SrMgZnGa2 in I-4m2, #119
functional: HISS
lowest zone-center optical phonon frequency (negative if imaginary): 96.80 1/cm

TiCoSi in P4/nmm, #129, under an applied pressure of 15 GPa
functional: BEEF-vdW
lowest zone-center optical phonon frequency (negative if imaginary): 177.7 1/cm

InSnSb in F-43m, #216, constrained to the AgSnSb lattice
functional: PET-OMat-S (machine-learned potential)
lowest zone-center optical phonon frequency (negative if imaginary): 116.2 1/cm

CuAl2AsS2 in I-4m2, #119, constrained to the CuGa2AsS2 lattice
functional: HSE06
lowest zone-center optical phonon frequency (negative if imaginary): 80.18 1/cm

W2Mo2GeSi7 in P4mm, #99
functional: PBEsol
lowest zone-center optical phonon frequency (negative if imaginary): 86.97 1/cm
phonon contribution to the basal-plane electrical resistivity at 300 K: 17.13 uOhm cm
300 K lattice-scattering resistivity along c: 11.93 uOhm cm
dimensionless electron–phonon coupling λ_el-ph: 0.095
average distance an electron travels between collisions at 300 K: 35.10 nm

AlB4N5 in R3m, #160
functional: r2SCAN
lowest zone-center optical phonon frequency (negative if imaginary): 183.9 1/cm
isotropic average of the lattice thermal conductivity tensor at 300 K: 190.3 W/m-K
lattice contribution to the thermal conductivity normal to the c axis at 300 K: 246.4 W/m-K
mean phonon thermal conductivity κ_ph at 300 K, excluding phonon-isotope scattering: 231.8 W/m-K

ordered In0.8Al0.2N in Imm2, #44, -1.2% [010] uniaxial strain
functional: GFN1-xTB (tight binding)
lowest zone-center optical phonon frequency (negative if imaginary): 60.22 1/cm

Cl3F in Cmc2_1, #36, under an applied pressure of 6 GPa
functional: HSE06+D3
lowest zone-center optical phonon frequency (negative if imaginary): -29.50 1/cm

Ti2SnS5Se in P3m1
functional: r²SCAN+rVV10
lowest zone-center optical phonon frequency (negative if imaginary): 23.36 1/cm

SnBrI3 in P2_1, #4, under an applied pressure of 2 GPa
functional: HSE06+D3(BJ)
remark: doubtful
lowest zone-center optical phonon frequency (negative if imaginary): 17.13 1/cm

MgAuZn in Imma, #74
functional: PET-OMat-S (machine-learned potential)
lowest zone-center optical phonon frequency (negative if imaginary): 21.49 1/cm

ZrTa3Ga2 in Fmm2, #42
functional: PET-OMat-S (machine-learned potential)
lowest zone-center optical phonon frequency (negative if imaginary): 61.02 1/cm

BaSnO3 in C2/m
functional: rVV10
lowest zone-center optical phonon frequency (negative if imaginary): 44.14 1/cm

Ti2Si3C5 in P3m1, #156
functional: r2SCAN
lowest zone-center optical phonon frequency (negative if imaginary): 94.40 1/cm
isotropic average of the lattice thermal conductivity tensor at 300 K: 88.04 W/m-K
lattice contribution to the thermal conductivity normal to the c axis at 300 K: 118.0 W/m-K
mean phonon thermal conductivity κ_ph at 300 K, excluding phonon-isotope scattering: 97.17 W/m-K

SrHgAsI in R-3m, #166
functional: rVV10
lowest zone-center optical phonon frequency (negative if imaginary): 14.86 1/cm

trigonal BaSi2
functional: PBEsol
lowest zone-center optical phonon frequency (negative if imaginary): 144.2 1/cm